{"compound": "HgZnSe2", "space_group": "P3m1", "system": "+1.6% biaxial strain in the (10-10) plane, other dimensions held", "method": "GGA-PBE", "E_strained − E_unstrained [meV/atom]": 4.026, "avg. in-plane stress (+ = tension) [GPa]": 1.686}
{"compound": "GeMg₂O₂Se₂", "space_group": "Cm, No. 8", "system": "-1.5% [010] uniaxial strain", "method": "PET-OMAD-S (machine-learned potential)", "E_strained − E_unstrained [meV/atom]": 1.016, "σ (uniaxial, tension positive) [GPa]": -1.138}
{"compound": "ordered Sn₀.₂₅Si₀.₇₅", "space_group": "P-4m2, No. 115", "system": "shear strain of +3.6% between the [100] and [001] directions", "method": "PET-MAD-S 1.6 (machine-learned potential)", "E_strained − E_unstrained [meV/atom]": 5.328, "shear stress component [GPa]": 1.960}
{"compound": "vanadium ruthenium oxide VRuO₄", "space_group": "Cmmm, No. 65", "system": "+1.2% [001] uniaxial strain", "method": "CHGNet 0.3.0 (machine-learned potential)", "remark": "doubtful: it relaxed to a cell whose proportions differ from the given one's by over 8%", "E_strained − E_unstrained [meV/atom]": 0.896, "σ (uniaxial, tension positive) [GPa]": 2.294}
{"compound": "indium gallium nitride InGa₅N₆", "space_group": "Cm, No. 8", "system": "-1.5% (001) biaxial strain", "method": "GFN1-xTB (tight binding)", "E_strained − E_unstrained [meV/atom]": 3.123, "avg. in-plane stress (+ = tension) [GPa]": -2.495}
{"compound": "F₆O₄PbZr₃", "space_group": "Fm-3m, No. 225", "system": "+1.5% biaxial strain in (001), no Poisson relaxation", "method": "GGA-PBEsol", "remark": "doubtful", "E_strained − E_unstrained [meV/atom]": 5.125}
{"compound": "lithium copper tungsten oxide Li₂CuW₂O₈", "space_group": "P-1, No. 2", "system": "-1.5% [100] uniaxial strain", "method": "PET-OMat-S (machine-learned potential)", "E_strained − E_unstrained [meV/atom]": 1.095, "σ (uniaxial, tension positive) [GPa]": -2.044}
{"compound": "AsNbPTa", "space_group": "Imm2, No. 44", "system": "-3.6% biaxial strain in (010), no Poisson relaxation", "method": "SevenNet-0 (machine-learned potential)", "E_strained − E_unstrained [meV/atom]": 48.77, "avg. in-plane stress (+ = tension) [GPa]": -13.56}
{"compound": "ordered Hf₀.₅Zr₀.₅C", "space_group": "R-3m, No. 166", "system": "-1.5% biaxial strain in (0001), no Poisson relaxation", "method": "PET-OMAD-S (machine-learned potential)", "E_strained − E_unstrained [meV/atom]": 9.178, "avg. in-plane stress (+ = tension) [GPa]": -8.175}
{"compound": "indium gallium aluminum phosphide InGaAl₂P₄", "space_group": "R3m, No. 160", "system": "-3% (0001) biaxial strain", "method": "PET-OMAD-S (machine-learned potential)", "E_strained − E_unstrained [meV/atom]": 20.53, "avg. in-plane stress (+ = tension) [GPa]": -5.297}
{"compound": "Pb2ZrTiO6", "space_group": "Amm2", "system": "-2.25% biaxial strain in the (001) plane, other dimensions held", "method": "GGA-PBE", "E_strained − E_unstrained [meV/atom]": 13.23, "avg. in-plane stress (+ = tension) [GPa]": -6.718}
{"compound": "gallium aluminum nitride GaAl₂N₃", "space_group": "Cmc2₁, No. 36", "system": "-2.4% (001) biaxial strain", "method": "MACE-MPA-0 (machine-learned potential)", "E_strained − E_unstrained [meV/atom]": 17.97, "avg. in-plane stress (+ = tension) [GPa]": -11.45}
{"compound": "Ga₈GeO₁₆Sn", "space_group": "P-1, No. 2", "system": "-1% (010) biaxial strain", "method": "GGA-PBEsol", "E_strained − E_unstrained [meV/atom]": 2.055, "avg. in-plane stress (+ = tension) [GPa]": -2.801}
{"compound": "Ge₂PbSe₃", "space_group": "P-3m1, No. 164", "system": "-0.8% (0001) biaxial strain", "method": "MACE-MPA-0 (machine-learned potential)", "E_strained − E_unstrained [meV/atom]": 0.643, "avg. in-plane stress (+ = tension) [GPa]": -0.516}
{"compound": "Ca2ScVO6", "space_group": "I4/m", "system": "+2% biaxial strain in the (001) plane, other dimensions held", "method": "DFT-LDA", "E_strained − E_unstrained [meV/atom]": 10.13, "avg. in-plane stress (+ = tension) [GPa]": 7.100}
{"compound": "BaO₆SrTiZr", "space_group": "Pmmm, No. 47", "system": "-1.6% [010] uniaxial strain", "method": "CHGNet 0.3.0 (machine-learned potential)", "E_strained − E_unstrained [meV/atom]": 2.220, "σ (uniaxial, tension positive) [GPa]": -3.253}
{"compound": "gray antimony (Sb)", "system": "+0.5% [11-20] uniaxial strain", "method": "GGA-PBE", "E_strained − E_unstrained [meV/atom]": 0.155, "σ (uniaxial, tension positive) [GPa]": 0.303}
{"compound": "C15 Bi₂Rb", "system": "-1% (001) biaxial strain", "method": "revPBE", "E_strained − E_unstrained [meV/atom]": 0.323, "avg. in-plane stress (+ = tension) [GPa]": -0.134}
{"compound": "TiSiC2", "space_group": "P3m1", "system": "+3% biaxial strain in the (0001) plane", "method": "PET-OMat-S (machine-learned potential)", "E_strained − E_unstrained [meV/atom]": 21.61, "avg. in-plane stress (+ = tension) [GPa]": 9.169}
{"compound": "Sn5Ge3", "space_group": "P-43m", "system": "+2.4% biaxial strain in the (001) plane, other dimensions held", "method": "GFN1-xTB (tight binding)", "E_strained − E_unstrained [meV/atom]": 13.87, "avg. in-plane stress (+ = tension) [GPa]": 2.961}
{"compound": "BN", "space_group": "Fmm2, No. 42", "system": "-2% [010] uniaxial strain", "method": "GFN1-xTB (tight binding)", "E_strained − E_unstrained [meV/atom]": 0.137, "σ (uniaxial, tension positive) [GPa]": -0.249}
{"compound": "GaAlN2", "space_group": "P4/mmm", "system": "-1.6% biaxial strain in the (001) plane", "method": "SCAN", "E_strained − E_unstrained [meV/atom]": 7.443, "avg. in-plane stress (+ = tension) [GPa]": -8.707}
{"compound": "tetragonal BaO₃Ti", "system": "-1% [100] uniaxial strain", "method": "r²SCAN", "E_strained − E_unstrained [meV/atom]": 0.912, "σ (uniaxial, tension positive) [GPa]": -2.250}
{"compound": "O₄SiTi", "space_group": "C2, No. 5", "system": "+1.5% (001) biaxial strain", "method": "GGA-PBEsol", "E_strained − E_unstrained [meV/atom]": 4.304, "avg. in-plane stress (+ = tension) [GPa]": 2.398}
{"compound": "ordered Ta₀.₅Nb₀.₅P₂", "space_group": "Cm, No. 8", "system": "+1.2% [100] uniaxial strain", "method": "GGA-PBEsol", "E_strained − E_unstrained [meV/atom]": 2.332, "σ (uniaxial, tension positive) [GPa]": 4.137}
{"compound": "ordered Sn₀.₅Ge₀.₅", "space_group": "Pmma, No. 51", "system": "-1.6% [100] uniaxial strain", "method": "GFN1-xTB (tight binding)", "E_strained − E_unstrained [meV/atom]": 0.798, "σ (uniaxial, tension positive) [GPa]": -0.777}
{"compound": "lithium tantalum niobium oxide Li₂TaNbO₆", "space_group": "R-3, No. 148", "system": "+0.75% [0001] uniaxial strain", "method": "SevenNet-l3i5 (machine-learned potential)", "E_strained − E_unstrained [meV/atom]": 0.352, "σ (uniaxial, tension positive) [GPa]": 1.379}
{"compound": "Pb2AlTaO6", "space_group": "P4/mmm", "system": "+1% biaxial strain in the (001) plane, other dimensions held", "method": "PET-OMAD-S+D3(BJ) (machine-learned potential)", "E_strained − E_unstrained [meV/atom]": 3.357, "avg. in-plane stress (+ = tension) [GPa]": 4.400}
{"compound": "ordered Hf₀.₅Zr₀.₅N", "space_group": "P4/mmm, No. 123", "system": "-0.5% [110] uniaxial strain", "method": "SevenNet-l3i5 (machine-learned potential)", "E_strained − E_unstrained [meV/atom]": 0.408, "σ (uniaxial, tension positive) [GPa]": -2.192}
{"compound": "yttrium scandium nitride Y₂Sc₃N₅", "space_group": "C2/m, No. 12", "system": "-0.75% (001) biaxial strain", "method": "GGA-PBE", "E_strained − E_unstrained [meV/atom]": 2.049, "avg. in-plane stress (+ = tension) [GPa]": -3.105}
{"compound": "alpha-MoB2", "space_group": "P6/mmm", "system": "-3% biaxial strain in the (0001) plane, other dimensions held", "method": "PET-OMAD-S (machine-learned potential)", "E_strained − E_unstrained [meV/atom]": 32.16, "avg. in-plane stress (+ = tension) [GPa]": -21.89}
{"compound": "Br₂CsIPb", "space_group": "P4/mmm, No. 123", "system": "-1.6% [110] uniaxial strain", "method": "PET-MAD-S 1.6 (machine-learned potential)", "E_strained − E_unstrained [meV/atom]": 0.723, "σ (uniaxial, tension positive) [GPa]": -0.319}